PBEsol run on orthorhombic Y2Rh2Zn (space group Immm), (100) face, 10.2 Å thick finished: workfunction = 3.6 eV
r2SCAN run on orthorhombic LaCo2Ga5 (space group Immm), (010) face, 13.7 Å thick finished: workfunction = 4.1 eV
r2SCAN run on Ag2In, (001) thin film, t_film ≈ 12 Å, surface ∥ parent {0001}_hex, Ga replacing the outermost In finished: workfunction = 4.4 eV
r2SCAN run on rhombohedral Fe2O3 (space group R-3c), (0001) face, 6.6 Å thick (remark: doubtful) finished: workfunction = 4.2 eV; vs measured: work function 5.4 eV (α, single crystal, (0001) face, polished and annealed)
HISS run on monoclinic MoVS3Se (space group Pm), two-dimensional crystal, 2 monolayers (remark: doubtful) finished: workfunction = 5.8 eV
PBEsol run on Fe5Ni6Ge (space group Immm), (001) surface, 15.7 Å film finished: workfunction = 4.7 eV
PBEsol run on orthorhombic Pt3Si, (100) face, 11.0 Å thick finished: workfunction = 5.0 eV
HSE12s run on tetragonal MnAuZn2 (space group I-4m2), (100) face, 4.0 Å thick finished: workfunction = 4.0 eV
HISS run on tetragonal RhPdAs (space group P4/nmm), (100) face, 7.7 Å thick finished: workfunction = 4.7 eV
vdW-DF3-opt1 run on rhombohedral InAlTe3 (space group R3m), two-dimensional crystal, 2 monolayers (remark: doubtful) finished: workfunction = 5.3 eV
HSE06 run on orthorhombic Rh5CuAl6 (space group Immm), (001) face, 19.1 Å thick finished: workfunction = 4.8 eV
r2SCAN run on hexagonal NiS, (10-10) face, 11.8 Å thick finished: workfunction = 5.5 eV
HSE06 run on BaNi3 (space group R-3m), (11-20) surface, 4.1 Å film (remark: doubtful) finished: workfunction = 2.8 eV
PBEsol run on trigonal Y3ZnAl2 (space group P-3m1), (10-10) face, 4.4 Å thick finished: workfunction = 3.3 eV
PBEsol+SOC run on orthorhombic MnNi5 (space group Cmmm), (010) face, 5.2 Å thick finished: workfunction = 4.8 eV
r2SCAN run on CaYPt2 (space group P4/mmm), (110) surface, 12.2 Å film finished: workfunction = 3.1 eV
WC run on hexagonal SrPt2Ge (space group P63/mmc), (10-10) face, 11.3 Å thick finished: workfunction = 3.4 eV
r2SCAN run on rhombohedral Ru2PtAg (space group R3m), (11-20) face, 8.1 Å thick finished: workfunction = 4.6 eV
r2SCAN run on Ta5Pd (space group Cmmm), (100) surface, 9.2 Å film finished: workfunction = 4.6 eV
PBEsol run on tetragonal Au2PdSn (space group I-4m2), (100) face, 6.1 Å thick finished: workfunction = 4.8 eV
LDA run on trigonal AuInSb (space group P3m1), (11-20) face, 6.1 Å thick finished: workfunction = 4.6 eV
PBEsol run on hexagonal Ta4ZnGaC2 (space group P-6m2), (11-20) face, 7.7 Å thick finished: workfunction = 3.8 eV
r2SCAN run on hexagonal NiSn (space group P63/mmc), (10-10) face, 13.6 Å thick finished: workfunction = 4.3 eV
LDA run on tetragonal Ca2MgRh2 (space group P4/mbm), (100) face, 10.4 Å thick finished: workfunction = 3.2 eV
HSE06 run on MnFe5Co2 (space group Cmm2), (010) surface, 3.9 Å film (remark: doubtful) finished: workfunction = 4.7 eV
PBEsol run on hexagonal Mn5Ni (space group P-62m), (10-10) face, 11.1 Å thick (remark: doubtful) finished: workfunction = 3.8 eV
TM run on monoclinic Au5Zn2Al2 (space group C2/m), (110) face, 8.2 Å thick finished: workfunction = 4.6 eV
TASK run on tetragonal Sc2As (space group P4/nmm), (001) face, 22.3 Å thick finished: workfunction = 1.5 eV
r2SCAN run on MgZrSb (space group I4/mmm), (001) surface, 14.7 Å film finished: workfunction = 3.5 eV
HSE06 run on TaNi2Al, (110) thin film, t ≈ 13 Å, outermost Ni atoms replaced with Co finished: workfunction = 4.5 eV
LDA+SOC run on Ir4Co, (0001) thin film, parent-cubic {111} orientation, thickness of about 11 Å, with replacement of the outermost iridium by rhodium finished: workfunction = 5.5 eV
PBEsol run on tetragonal RuPt3 (space group P4/mmm), (110) face, 3.9 Å thick finished: workfunction = 5.7 eV